optB86b-vdW predicts that the (001) surface of tetragonal BaO2 (I4/mmm) (13.5 Å film) has an electron affinity of 2.16 eV. GGA-PBE gives the ordered Hf₀.₅Ti₀.₅O₂ (010) surface (Pc) (4.7 Å thin film) an IP of 7.81 eV. GGA-PBE gives the (001) surface of Si (C2/m) (17.4 Å film, hydrogen-capped) a centre-to-centre vertical distance between the film's highest and lowest atoms other than hydrogen of 16.53 Å and a shortest distance between non-H atoms of 2.332 Å. r²SCAN gives HfZr4N5 (I4/m) a DOS within ~0.4 eV of E_F of 0.320 states/eV per atom.